Relaxed structures from a DFT study of interstitial H at the P core of the 30° Shockley partial in InP (F-43m)

They can include metastable forms and reference structures, such as a clean host or a free molecule. Learned potentials proposed many of the starting structures, and made any amorphous part.

The defect in the dipole's cell (HIn288P288, charge +1), relaxed in r2SCAN:
577
Lattice="22.3452 -20.4671 0.9988 21.172 20.4671 -0.9253 0 0 16.707" pbc="T T T"
P 13.007 9.792 -0.408
In 27.551 7.215 -0.256
P 27.512 9.772 -0.257
In 15.439 10.636 -0.273
In 29.907 10.635 -0.34
P 17.905 6.391 -0.225
P 25.144 6.373 -0.195
In 20.325 7.233 -0.19
P 20.288 9.786 -0.206
In 22.703 10.63 -0.202
P 15.467 13.194 -0.249
P 22.7 13.186 -0.163
In 17.892 14.044 -0.172
In 25.106 14.033 -0.198
In 18.025 3.842 -0.125
In 25.224 3.818 -0.134
P 17.965 16.6 -0.078
P 25.131 16.59 -0.115
In 20.387 17.468 -0.057
In 22.945 0.414 0.028
In 15.897 0.427 0.063
P 18.297 -3.837 0.218
In 20.705 -2.987 0.177
In 27.996 -2.975 0.235
In 13.571 -3.101 0.339
P 13.585 -0.551 0.255
P 32.976 -3.738 0.367
In 11.177 -6.587 0.494
In 32.949 -6.315 0.482
P 11.229 -4.07 0.511
P 8.735 -7.289 0.622
In 6.347 -3.012 0.739
In 35.416 -2.925 0.848
P 6.402 -0.443 0.862
In 4.064 0.466 0.986
P 42.964 -0.441 1.096
In 40.568 0.423 1.165
P 4.405 3.003 1.236
P 35.619 -0.395 1.278
In 6.849 3.838 1.3
P 6.92 6.393 1.408
In 35.924 3.884 1.518
P 35.967 6.435 1.559
In 9.354 7.218 1.607
P 9.979 -0.656 1.654
P 11.9 2.912 1.728
P 33.52 3.126 1.689
In 31.146 7.281 1.703
P 31.129 9.828 1.732
In 11.796 10.68 1.662
P 14.248 6.384 1.763
P 28.762 6.384 1.827
P 16.656 9.787 1.824
In 26.313 10.623 1.839
In 14.312 3.831 1.865
In 28.829 3.824 1.889
P 21.53 6.378 1.906
In 16.678 7.232 1.852
In 23.942 7.224 1.894
P 23.905 9.78 1.883
In 19.078 10.635 1.881
P 19.092 13.191 1.919
P 26.304 13.18 1.876
In 21.507 14.044 1.935
P 31.263 -0.452 1.979
P 19.213 2.972 1.98
P 26.429 2.97 1.959
In 21.621 3.825 1.98
P 21.566 16.601 2.027
In 23.975 17.466 1.998
P 24.177 -0.44 2.114
In 26.578 0.417 2.073
In 21.929 -16.619 2.247
P 16.97 -0.435 2.216
In 12.239 0.396 2.186
In 19.369 0.422 2.152
P 19.527 -17.484 2.297
P 22.001 -14.061 2.333
In 24.411 -13.206 2.337
In 21.993 -6.391 2.341
P 21.929 -3.837 2.269
In 17.114 -2.99 2.318
In 24.343 -2.99 2.272
In 33.509 0.66 2.332
In 17.197 -13.195 2.398
P 17.2 -10.641 2.431
P 24.441 -10.649 2.369
In 19.606 -9.795 2.377
In 26.858 -9.798 2.412
P 19.583 -7.239 2.365
P 26.854 -7.242 2.383
P 29.232 -3.834 2.355
In 31.653 -2.948 2.392
In 14.76 -6.433 2.468
In 29.275 -6.388 2.457
P 14.729 -3.88 2.451
In 9.964 -3.123 2.494
P 31.727 -10.678 2.552
In 12.375 -9.831 2.571
P 12.359 -7.28 2.618
P 34.164 -7.216 2.597
In 7.531 -6.444 2.718
In 36.599 -6.395 2.827
P 7.558 -3.891 2.777
In 7.824 0.423 2.8
P 36.658 -3.839 2.918
In 39.105 -3.008 3.016
P 2.977 -0.44 3.092
P 39.37 -0.46 3.233
In 0.586 0.434 3.155
In 36.979 0.373 3.347
P 8.136 2.928 3.362
P 37.095 2.956 3.57
In 10.589 3.732 3.739
P 10.584 6.314 3.713
In 34.773 7.263 3.666
In 32.38 3.984 3.806
P 32.344 6.513 3.796
In 13.001 7.222 3.829
P 13.006 9.791 3.769
In 29.926 10.651 3.832
In 27.559 7.234 3.917
P 27.525 9.791 3.919
In 15.434 10.641 3.901
P 15.455 13.202 3.928
P 15.533 2.966 3.984
P 30.037 2.967 3.964
In 17.963 3.819 4.037
In 25.228 3.823 4.043
P 17.89 6.374 3.953
P 25.154 6.379 3.98
In 20.313 7.223 3.988
P 20.287 9.78 3.97
In 22.703 10.632 3.975
P 22.714 13.191 4.012
In 17.881 14.043 4.009
In 25.123 14.047 3.977
In 30.124 0.389 4.107
P 22.826 2.97 4.075
P 17.942 16.599 4.111
P 25.189 16.611 4.058
In 20.361 17.463 4.123
P 20.592 -0.441 4.226
P 27.732 -0.448 4.199
In 22.986 0.418 4.198
P 23.128 -17.475 4.331
In 25.543 -16.609 4.33
In 15.668 0.42 4.255
In 18.311 -16.63 4.392
P 25.625 -14.053 4.425
In 20.789 -13.208 4.426
P 23.206 -7.241 4.437
P 18.326 -3.845 4.399
P 25.564 -3.842 4.379
In 20.727 -2.993 4.358
In 27.982 -2.988 4.417
P 13.228 -0.443 4.404
P 18.385 -14.067 4.473
In 28.044 -13.201 4.487
P 20.809 -10.649 4.463
P 28.088 -10.641 4.508
In 16.003 -9.81 4.536
In 23.22 -9.797 4.453
P 15.981 -7.259 4.54
In 18.381 -6.4 4.459
In 25.623 -6.396 4.459
P 32.99 -3.726 4.54
In 13.479 -2.999 4.497
P 13.602 -10.661 4.627
In 30.513 -9.786 4.618
P 30.532 -7.216 4.562
In 11.116 -6.373 4.679
In 32.952 -6.307 4.655
P 11.062 -3.779 4.702
P 8.733 -7.261 4.797
In 6.43 -3.006 4.905
In 35.458 -2.968 5.019
P 6.734 -0.443 4.988
In 4.287 0.426 5.128
In 33.596 0.653 5.13
P 42.88 -0.445 5.283
In 40.489 0.426 5.367
P 4.437 2.982 5.4
In 6.868 3.823 5.436
P 35.843 -0.472 5.482
P 6.926 6.384 5.569
In 35.952 3.892 5.677
P 35.977 6.44 5.742
In 9.352 7.222 5.76
In 11.793 10.685 5.832
P 11.852 2.874 5.901
P 33.565 3.103 5.863
P 14.23 6.363 5.94
In 31.141 7.295 5.902
P 31.128 9.839 5.914
In 14.282 3.801 6.04
In 28.82 3.831 6.032
P 28.758 6.39 6.001
In 16.662 7.221 6.025
P 16.65 9.779 5.996
In 26.311 10.617 6.016
P 19.193 2.973 6.137
P 26.424 2.97 6.135
In 21.608 3.821 6.149
P 21.529 6.375 6.079
In 23.942 7.22 6.067
P 23.902 9.775 6.059
In 19.074 10.627 6.055
P 19.094 13.185 6.09
P 26.298 13.173 6.058
In 21.508 14.042 6.105
P 31.472 -0.379 6.181
P 21.57 16.6 6.191
In 23.977 17.473 6.153
P 16.969 -0.438 6.303
P 24.154 -0.446 6.309
In 19.367 0.423 6.281
In 26.543 0.417 6.276
In 21.908 -16.614 6.418
P 19.505 -17.482 6.471
P 21.994 -14.057 6.508
In 24.403 -13.193 6.507
P 24.441 -10.637 6.542
In 21.994 -6.395 6.525
P 21.93 -3.841 6.459
P 29.258 -3.806 6.526
In 17.105 -2.992 6.47
In 24.342 -2.994 6.456
In 17.205 -13.195 6.576
P 17.205 -10.641 6.619
In 19.61 -9.795 6.56
In 26.859 -9.787 6.584
P 19.584 -7.24 6.551
P 26.864 -7.229 6.557
In 14.759 -6.415 6.619
In 29.285 -6.364 6.625
P 14.711 -3.856 6.559
In 31.683 -2.902 6.567
In 12.105 0.395 6.59
P 31.726 -10.675 6.723
In 12.376 -9.831 6.707
P 12.362 -7.281 6.707
P 34.161 -7.212 6.773
In 7.526 -6.458 6.905
In 9.926 -3.111 6.924
In 36.596 -6.398 7.016
P 7.527 -3.909 6.995
P 36.647 -3.843 7.126
In 39.085 -2.993 7.205
P 2.997 -0.431 7.176
In 7.677 0.442 7.215
In 0.6 0.434 7.27
P 39.313 -0.442 7.459
In 36.92 0.452 7.604
P 8.071 2.968 7.558
P 9.927 -0.63 7.747
P 37.099 3.006 7.761
In 34.761 7.277 7.842
In 10.539 3.762 7.859
P 10.566 6.34 7.888
P 13.005 9.799 7.941
In 32.367 3.902 7.954
P 32.353 6.456 7.962
In 12.994 7.233 7.994
In 29.909 10.639 8.013
P 30.001 3.001 8.13
P 17.898 6.388 8.124
In 27.552 7.216 8.098
P 20.285 9.782 8.147
P 27.514 9.774 8.097
In 15.439 10.637 8.076
P 15.467 13.195 8.104
In 30.181 0.454 8.212
P 15.553 2.976 8.155
P 22.817 2.966 8.247
In 17.973 3.838 8.204
In 25.224 3.818 8.22
P 25.144 6.373 8.158
In 20.321 7.228 8.161
In 22.7 10.627 8.15
P 22.697 13.183 8.19
In 17.892 14.044 8.181
In 25.103 14.03 8.154
P 25.124 16.587 8.236
P 27.787 -0.432 8.346
P 17.965 16.6 8.275
In 20.387 17.468 8.296
P 20.538 -0.435 8.403
In 15.862 0.441 8.408
In 22.944 0.413 8.383
P 23.118 -17.476 8.49
In 25.527 -16.607 8.47
In 20.706 -2.987 8.532
P 13.518 -0.468 8.535
In 18.327 -16.621 8.581
P 25.62 -14.052 8.587
In 20.795 -13.206 8.607
In 28.04 -13.204 8.64
P 20.818 -10.648 8.642
In 23.228 -9.796 8.633
P 23.216 -7.24 8.615
In 18.365 -6.394 8.636
In 25.633 -6.39 8.635
P 18.298 -3.835 8.572
P 25.579 -3.836 8.555
In 27.998 -2.975 8.588
P 18.392 -14.062 8.654
P 28.084 -10.643 8.678
In 15.985 -9.799 8.709
P 15.957 -7.241 8.711
P 30.525 -7.205 8.735
P 32.977 -3.735 8.72
In 13.549 -3.033 8.668
P 13.575 -10.632 8.804
In 30.501 -9.768 8.774
In 11.177 -6.574 8.844
In 32.95 -6.311 8.832
P 11.227 -4.054 8.857
P 8.737 -7.284 8.975
In 6.338 -3.018 9.084
In 35.418 -2.923 9.201
P 6.376 -0.449 9.2
In 4.041 0.461 9.334
P 42.964 -0.441 9.451
In 40.568 0.423 9.519
P 35.621 -0.394 9.632
P 4.351 3.002 9.576
In 6.767 3.852 9.585
P 6.901 6.404 9.75
In 35.926 3.884 9.872
P 35.969 6.435 9.913
In 9.313 7.299 9.897
P 9.963 -0.651 9.989
P 11.899 2.916 10.021
P 33.522 3.127 10.044
In 11.803 10.69 10.01
P 14.252 6.397 10.1
In 31.147 7.284 10.056
P 31.13 9.831 10.085
In 28.829 3.825 10.242
In 14.318 3.853 10.205
P 28.763 6.385 10.181
In 16.688 7.238 10.203
In 23.941 7.223 10.247
P 16.656 9.791 10.177
P 23.904 9.779 10.236
In 19.08 10.636 10.234
In 26.313 10.623 10.192
P 26.303 13.181 10.228
P 31.265 -0.452 10.333
P 19.194 2.972 10.307
P 26.429 2.97 10.312
In 21.608 3.822 10.323
P 21.527 6.376 10.257
P 19.093 13.192 10.273
In 21.508 14.044 10.288
In 26.579 0.416 10.427
P 21.565 16.602 10.381
In 23.975 17.465 10.353
P 24.178 -0.442 10.467
In 12.215 0.391 10.537
In 19.354 0.423 10.497
In 21.928 -16.618 10.6
P 21.931 -3.838 10.623
In 24.344 -2.992 10.626
P 16.95 -0.431 10.554
P 19.527 -17.485 10.651
P 22.001 -14.062 10.686
In 24.411 -13.206 10.685
P 24.442 -10.649 10.722
In 19.609 -9.796 10.731
P 19.585 -7.24 10.718
P 26.855 -7.241 10.736
In 21.996 -6.393 10.695
P 29.233 -3.832 10.71
In 17.107 -2.987 10.665
In 31.654 -2.947 10.746
In 33.51 0.661 10.686
In 17.199 -13.196 10.752
P 17.202 -10.642 10.784
In 26.858 -9.797 10.761
In 14.753 -6.412 10.81
In 29.275 -6.386 10.81
P 14.712 -3.851 10.777
In 9.957 -3.123 10.84
P 31.716 -10.622 10.892
In 12.375 -9.825 10.923
P 12.357 -7.273 10.968
P 34.165 -7.208 10.951
In 7.53 -6.443 11.071
P 7.552 -3.887 11.126
In 7.808 0.392 11.127
In 36.601 -6.391 11.179
P 36.66 -3.835 11.272
In 39.106 -3.007 11.37
P 2.975 -0.44 11.451
In 0.583 0.434 11.513
In 10.262 4.013 11.544
P 39.372 -0.459 11.589
In 36.981 0.374 11.702
P 8.001 2.928 11.684
P 37.098 2.957 11.925
P 10.562 6.443 12.042
In 34.774 7.264 12.018
P 32.344 6.514 12.149
P 13.007 9.798 12.124
In 32.38 3.985 12.159
In 13.043 7.232 12.172
In 29.925 10.652 12.185
P 15.547 2.962 12.316
P 30.037 2.967 12.318
P 17.894 6.375 12.305
P 25.153 6.379 12.332
In 20.318 7.225 12.341
In 27.558 7.234 12.27
P 20.289 9.782 12.323
P 27.524 9.791 12.272
In 15.438 10.648 12.255
In 22.705 10.634 12.328
P 15.456 13.206 12.281
In 25.125 14.049 12.331
P 22.82 2.97 12.419
In 17.981 3.819 12.379
In 25.223 3.823 12.392
P 22.716 13.194 12.366
In 17.884 14.045 12.363
P 25.192 16.614 12.413
In 22.981 0.418 12.546
In 30.124 0.389 12.461
P 17.944 16.601 12.465
In 20.364 17.464 12.479
P 20.586 -0.439 12.57
P 27.733 -0.449 12.553
In 15.671 0.413 12.608
P 23.121 -17.475 12.688
In 18.314 -16.63 12.748
In 25.532 -16.605 12.691
P 18.321 -3.844 12.745
P 25.564 -3.844 12.734
In 20.724 -2.992 12.707
P 18.387 -14.067 12.827
P 25.618 -14.051 12.78
In 20.792 -13.209 12.781
In 28.032 -13.192 12.833
P 20.811 -10.65 12.817
In 23.223 -9.798 12.808
P 23.207 -7.242 12.791
In 18.379 -6.399 12.809
In 25.625 -6.398 12.815
In 13.476 -3.007 12.843
In 27.983 -2.989 12.773
P 13.223 -0.443 12.756
P 28.085 -10.636 12.863
In 16.001 -9.806 12.883
P 15.977 -7.253 12.879
P 30.531 -7.21 12.919
P 32.991 -3.725 12.895
P 13.602 -10.659 12.978
In 30.506 -9.776 12.981
In 11.115 -6.372 13.031
In 32.953 -6.305 13.011
P 11.056 -3.775 13.052
P 8.731 -7.259 13.15
In 6.435 -3.003 13.258
P 6.746 -0.434 13.342
H 11.533 2.797 13.333
In 35.458 -2.967 13.373
In 4.292 0.424 13.485
In 33.596 0.653 13.484
P 42.883 -0.444 13.642
In 40.492 0.427 13.723
P 35.843 -0.471 13.836
P 4.432 2.982 13.76
In 6.846 3.852 13.83
P 6.91 6.401 13.926
In 35.952 3.893 14.03
P 35.977 6.441 14.095
P 33.565 3.103 14.216
In 9.323 7.231 14.154
In 11.797 10.683 14.194
P 14.246 6.373 14.298
In 31.139 7.294 14.255
P 31.127 9.838 14.266
In 14.462 3.83 14.432
In 28.817 3.83 14.384
P 21.53 6.376 14.433
P 28.757 6.39 14.353
In 16.681 7.236 14.381
In 23.943 7.22 14.42
P 16.655 9.789 14.351
P 23.903 9.776 14.412
In 19.081 10.633 14.409
In 26.311 10.617 14.369
P 19.097 13.189 14.444
P 26.297 13.172 14.412
P 31.472 -0.38 14.535
P 19.199 2.975 14.488
P 26.42 2.97 14.485
In 21.614 3.821 14.5
In 21.512 14.045 14.459
P 21.575 16.603 14.545
In 23.983 17.475 14.51
In 19.373 0.424 14.631
In 26.54 0.417 14.627
P 12.105 2.765 14.639
P 16.976 -0.443 14.65
P 24.15 -0.445 14.659
P 19.509 -17.482 14.829
In 21.914 -16.615 14.782
P 21.926 -3.84 14.809
In 17.105 -3 14.821
In 24.339 -2.994 14.808
P 21.996 -14.058 14.865
In 17.205 -13.192 14.928
In 24.404 -13.194 14.869
P 24.442 -10.639 14.899
In 19.609 -9.794 14.912
In 26.86 -9.789 14.946
P 19.581 -7.238 14.902
P 26.864 -7.231 14.914
In 21.992 -6.394 14.877
P 14.712 -3.867 14.904
P 29.259 -3.809 14.884
In 31.682 -2.903 14.922
P 17.203 -10.638 14.968
In 14.76 -6.425 14.966
In 29.286 -6.368 14.988
In 12.185 0.234 15.033
P 31.726 -10.671 15.083
In 12.375 -9.833 15.059
P 12.36 -7.283 15.058
P 34.161 -7.214 15.128
In 7.525 -6.46 15.26
In 9.927 -3.129 15.286
In 36.596 -6.398 15.371
P 7.525 -3.91 15.351
P 36.646 -3.843 15.48
P 3.008 -0.428 15.537
In 39.085 -2.993 15.56
In 0.608 0.435 15.628
In 7.699 0.435 15.576
P 39.312 -0.442 15.813
P 8.082 2.963 15.913
In 36.919 0.453 15.958
P 9.941 -0.655 16.12
P 37.098 3.007 16.115
P 10.576 6.331 16.244
In 34.76 7.276 16.195
In 32.365 3.901 16.306
P 32.352 6.455 16.315
In 10.507 3.766 16.36
In 13.007 7.224 16.367
P 29.999 3.001 16.482
In 30.179 0.454 16.564
P 15.622 2.969 16.556
P 22.817 2.967 16.602
P 27.785 -0.432 16.699
P 20.539 -0.434 16.756
P 23.133 -17.476 16.852
In 18.326 -16.62 16.935
In 25.548 -16.611 16.85
P 25.623 -14.055 16.948
P 25.577 -3.835 16.908
P 18.39 -14.06 17.007
In 20.794 -13.205 16.962
In 28.041 -13.207 17.023
P 20.816 -10.647 16.995
P 28.088 -10.647 17.039
In 23.226 -9.795 16.988
P 23.214 -7.239 16.968
In 18.363 -6.395 16.989
In 25.631 -6.39 16.99
In 15.984 -9.802 17.061
P 15.956 -7.244 17.063
P 30.527 -7.22 17.095
P 13.574 -10.634 17.156
In 30.511 -9.787 17.155
